First-principles data

Q: What does CCSD(T)//ωB97X-D3(BJ) give for the gas-phase dissociative ionization e⁻ + Ru(OMe)2 → Ru(OMe) + OCH3⁺ (rearranged) + 2 e⁻ (remark: not checked against measurements)?
A: The thermochemical threshold energy at 0 K is 10.77 eV.

Q: What does DFT (r2SCAN) give for a substitutional Al dopant in carbon (C) (Fd-3m) (charge-state-specific ground-state geometry)?
A: The lowest principal value of the elastic dipole (positive if it expands the crystal) (charge +1, Fermi level at the valence band top) is 26.5 eV, the middle principal value of the elastic dipole (positive if it expands the crystal) (charge +1, Fermi level at the valence band top) is 26.5 eV and the highest principal value of the elastic dipole (positive if it expands the crystal) (charge +1, Fermi level at the valence band top) is 34.0 eV.